Computed values

## monoclinic ZnFeVO5 (No. 15)
r²SCAN+U results
theoretical least direct gap: 2.19 eV

## tetragonal NiPd2Ag (No. 123)
DFT (r2SCAN) results
density: 10.86 g/cm³
energy above competing phases: 28 meV/atom
cohesive energy: 3.95 eV/atom
states at Fermi level: 0.61 per eV per atom

## rhombohedral Ba7Ru3Nb4O21 (No. 146)
DFT (r2SCAN) results
formation energy: -2.76 eV/atom

## trigonal Pd2In3 (No. 164)
DFT (r2SCAN) results
density: 9.27 g/cm³
energy above competing phases: -38 meV/atom
cohesive energy: 3.63 eV/atom
states at Fermi level: 0.27 per eV per atom

## BaTcO3 (Pm-3m)
hybrid DFT (HSE06) results
largest atomic moment: 1.62 μB
magnetisation: 0.00 T
lead of parallel spins over the best other order: -376 meV per magnetic atom

## CaAl4As4S (P3m1)
DFT (r2SCAN) results
density: 3.45 g/cm³
energy above competing phases: 50 meV/atom
cohesive energy: 4.03 eV/atom

## Ni6Ir (C2)
DFT (r2SCAN) results
largest atomic moment: 0.90 μB
magnetisation: 0.79 T
size of the spin polarisation at Fermi level: 64 %
lead of parallel spins over the best other order: 16 meV per magnetic atom

## monoclinic V3CoNi2Si3 (No. 14), (201)-oriented surface
DFT (r2SCAN) results
surface energy: 2.47 J/m2

## Rb2AuSn (I-4c2)
DFT (r2SCAN) results
volume: 38.4 Å³/atom

## tetragonal Li2Ni5MnO8 (No. 91)
r²SCAN+U results
density: 5.72 g/cm³
energy above competing phases: 32 meV/atom

## orthorhombic Li2BaSn (No. 59)
DFT (r2SCAN) results
formation energy: -0.57 eV/atom

## orthorhombic RuAl2Sn4 (No. 63)
DFT (r2SCAN) results
density: 6.87 g/cm³
energy above competing phases: 371 meV/atom
cohesive energy: 3.75 eV/atom
states at Fermi level: 0.38 per eV per atom

## tetragonal MnRuO4 (No. 109)
DFT (r2SCAN) results
formation energy: -1.60 eV/atom

## HfTcSb (F-43m)
DFT (r2SCAN) results
bulk modulus: 143 GPa

## AgFeF5 (C2/m)
hybrid DFT (HSE06) results
magnetic moment: 0.00 μB/atom

## GdGaO2 (Pmc21)
DFT (r2SCAN) results
formation energy: -2.68 eV/atom

## tetragonal Cu3ZnBeO5 (No. 105)
hybrid DFT (HSE06) results
magnetic moment: 0.10 μB/atom

## cubic ScMgCu4 (No. 216), (211)-oriented surface
DFT (r2SCAN) results
surface energy: 1.63 J/m2

## orthorhombic YAu3P2 (No. 63)
r²SCAN+rVV10 results
magnetic moment: 0.00 μB/atom

## tetragonal CuBe4O5 (No. 115)
r²SCAN+U results
largest atomic moment: 0.63 μB
magnetisation: 0.00 T
lead of parallel spins over the best other order: -17 meV per magnetic atom

## tetragonal Y2ThFeC3 (No. 123), double counting: fixed, bands: r2scan, kelvin: 600
r²SCAN+DMFT at 600 K with a fixed double counting, paramagnetic results
paramagnet's gap by DMFT: 0.0 eV
paramagnet's largest lasting local moment along one axis by DMFT: 2.03 μB
largest instantaneous local moment along one axis by DMFT: 2.37 μB

## tetragonal NaAlH4, (114)-oriented surface
DFT (r2SCAN) results
surface energy: 0.25 J/m2

## HfTi2O5 (C2/m)
r²SCAN+U results
density: 6.02 g/cm³
energy above competing phases: 76 meV/atom

## orthorhombic RbPO3 (No. 63)
an optimally tuned hybrid (PBE-based, with a spin-orbit correction) results
theoretical excess of the least direct gap over the band gap, by the optimally tuned hybrid: 0.00 eV